Compound  Space group  Functional  Remark  Result
Ir$_7$Mg$_4$Ge$_6$  Im-3m  r²SCAN  metallic, and in good metals electrons carry most of the heat  B/G ratio 2.13; longitudinal sound velocity 4.95 km s⁻¹; shear wave velocity 2.66 km s⁻¹; mean sound velocity v$_m$ 2.97 km s⁻¹; Debye temperature θ$_D$ 354 K; amorphous limit of the lattice thermal conductivity 0.92 W/(m K)
In$_3$AuSr  I4mm  r²SCAN  -  intraband plasma frequency 5.70 eV; RMS Fermi velocity 9.45 ×10⁵ m/s; resistivity–mean free path product (ρλ) 14.7 ×10⁻¹⁶ Ω m²; minimum plasma energy ħω_p 5.48 eV; max. plasma freq. 5.81 eV; ρ × λ (best axis) 14.0 ×10⁻¹⁶ Ω m²
CoCr$_3$P$_4$O$_{16}$  Pm  r2SCAN+U  -  V$_{zz}$ at the Co nucleus 11.9 ×10²¹ V/m²; cobalt electric field gradient (EFG) asymmetry parameter 0.12; magnitude of the Co quadrupole coupling constant 121 MHz; highest nuclear quadrupole resonance frequency of cobalt 25.8 MHz
Nb$_4$Ti$_2$Ba$_7$O$_{21}$  R-3m  r²SCAN  -  formation energy -3.27 eV per atom